Simulation summary

Formula & Case & Theory & Remark & Result \\
\hline
layered hexagonal phase of Al$_{0.75}$Sc$_{0.25}$N with hafnium on 6.25% of the cation sites and a compensating cation-vacancy concentration of 2.08% of those sites, constrained to stay flat & epitaxial constraint: wurtzite-phase (0001), biaxial strain +1%, single quasirandom configuration, Al$_{32}$Sc$_{12}$Hf$_3$N$_{48}$ & r²SCAN & the same calculation in HSE06 missed its lab check & calculated E$_g$ (counting any defect levels) 1.99 eV \\
anatase TiO$_2$ supercell of 12 formula units with 4 Zn and 8 Ta substituting for Ti & stress-free P-1 cell, most stable atomic arrangement found & HSE06 on r²SCAN+rVV10 geometries & not checked against measurements & calculated E$_g$ 4.41 eV \\
wurtzite AlN with Be on 12.5% of the cation sites and Hf on 12.5% of the cation sites & stress-free, one quasi-random Al36Be6Hf6N48 cell & HSE06 on r²SCAN+rVV10 geometries & this method missed its lab check & calculated E$_g$ (counting any defect levels) 3.60 eV \\
Y/Mo co-substituted Pca2₁ HfO$_2$ (Y on 12.5% of cation sites, Mo on 6.25% of cation sites) & fully relaxed, single Hf$_{26}$Y$_4$Mo$_2$O$_{64}$ SQS & HSE06 & not checked against measurements & calculated E$_g$ (counting any defect levels) 3.29 eV \\